DFT results

formula	symmetry	case	functional	remark	result
Pd10ZnCuBi2	No. 139	-	PBEsol	-	mean atomic volume 16.6 Å^3/atom
YIrZn4	No. 216	neutral missing Ir atom, vs. pure elements, 24 atoms/cell	SevenNet-l3i5 (machine-learned potential)	-	formation energy E_f 1.44 eV
Mo2Ru5	No. 166	-	PET-OMat-S (machine-learned potential)	-	C44 113.7 GPa; isotropic Poisson ratio (VRH) 0.298; polycrystalline longitudinal sound velocity 6.227 km/s; aggregate shear-wave velocity VS 3.340 km/s; Debye temperature from elastic constants 456.5 K
Ti2TaRuAl4	No. 25	substitutional vanadium on the Ta site, 1-in-4 replacement	r2SCAN	-	N(E) within ~0.4 eV of EF 0.641 states/eV per atom
WPt6Ni	P4/mmm	-	vdW-DF	-	N(E) within ~0.4 eV of EF 1.071 states/eV per atom; spin polarization near the Fermi level -15.61 %; largest atomic spin magnetic moment 0.440 μ_B
ZrTiSn	No. 129	-	OFR2	-	N(E) within ~0.4 eV of EF 0.933 states/eV per atom
Ag6BiAsO8	R3	-	r2SCAN	-	Debye temperature from elastic constants 145.6 K
ZrTe	-	substitutional Se on the Te site in a sheet, 1-in-18 replacement	HSE06	doubtful	ionization potential 3.94 eV
L12 CrPt3	No. 221	substitutional Li on the Cr site, 1-in-8 replacement	BEEF-vdW	doubtful: it includes the strain energy of another functional's geometry	substitution energy E_sub -0.59 eV
(010) MnP-type IrSi surface	-	d_slab = 9.7 Å	LDA	doubtful: it includes the strain energy of another functional's geometry	γ_surf 2.40 J m⁻²
HPb2PF10	No. 2	substitutional O on the F site (site 3 of 5), 10% O doping	rVV10	-	calculated max. energy gap near EF 3.295 eV; calculated HOMO-LUMO energy gap ΔEHL 0.000 eV
MgHg4STe4	No. 119	-	PBEsol	-	C44 16.88 GPa; isotropic Poisson ratio (VRH) 0.365; polycrystalline longitudinal sound velocity 2.922 km/s; aggregate shear-wave velocity VS 1.347 km/s; Debye temperature from elastic constants 141.8 K